First-principles data

Within PBEsol+SOC, LaNiO3 [Imma] is found to have a density of states N(E) averaged over approximately EF ± 0.4 eV of 0.434 states/eV per atom.

Within DFT (PBEsol), Mg2Zn3CdSe6 (magnesium zinc cadmium selenide) [P1] is found to have an electron effective mass m* of 0.13 m₀.

Within DFT (PBEsol), V6CN2 [P-31m] is found to have a V/N of 10.3 A^3/atom.

Within r2SCAN meta-GGA, Au3NbTe4 [P-43m] is found to have a V/N of 30.9 A^3/atom.